crystal  space group  functional  atomic volume [A^3/atom]
NaAgMnTe3  P21/m  r2SCAN+rVV10  26.1
Nb3NiN  Cmcm, no. 63  r²SCAN  13.8
ordered LaMg0.8Zn0.2  P4/mmm, no. 123  r²SCAN  30.5
C10H10N4O  P-1, no. 2  r2SCAN+rVV10  8.8
Li2SeBr6  P-31m, no. 162  r2SCAN+rVV10  26.0
Pb(HF2)2  Fddd, no. 70  r²SCAN  12.9
Co4Ni15Al  P4/mmm, no. 123  r²SCAN  10.7
KCu(HSeO3)2Cl  P2/c  r2SCAN+U  14.6
Pd7Au5  C2/m  r²SCAN  16.0
TlSrGeCl5  C2/c, no. 15  r2SCAN+rVV10  31.3
Ag4GeSb3Te8  R-3m, no. 166  r2SCAN+rVV10  27.0
La2TiIr4P3  P-4m2, no. 115  r²SCAN  17.4
Ba(OH)Br  P6_3mc, no. 186  r²SCAN  23.8
HfZr2S6  C2/m  r2SCAN+rVV10  22.7
AcThTe6  Amm2, no. 38  r2SCAN+rVV10  32.9
CePd2Ga  Pnma, no. 62  r²SCAN  19.3
MgZr3Pd4  I4/mmm, no. 139  r²SCAN  17.9
Zr3Rh2Ag  P4/mmm, no. 123  r²SCAN  18.5
C26H36CoN2O14  P-1, no. 2  r2SCAN+rVV10  8.6
Na4CeY3Se8  R-3m, no. 166  r2SCAN+rVV10  25.7
Gd2HgO4  C2/m, no. 12  r²SCAN  15.5
CaPd4In2Sn  R-3m, no. 166  r²SCAN  18.4
Ti2NbSnN  Cmcm, no. 63  r²SCAN  15.2
Gd5Fe2B6  R-3m, no. 166  r²SCAN  15.7